Calculated properties

According to r2SCAN on r2SCAN+rVV10 geometries, a C atom (bonded to 2 H, N and C) of intact adsorbed (3-aminopropyl)triethoxysilane on hydroxylated monoclinic ZrO2(-111) surface (4.5 bridging OH/nm²) (adsorbate coverage of 0.75 per nm²) (remark: a bond of the surface opens) has a C Bader charge (ground state) of 0.36 e, a QTAIM charge of C in the presence of the core hole, including the hole's charge of -0.76 e and an increase in the adsorbate's Bader electron population with the core hole (an overestimate of the charge transfer) of 0.13.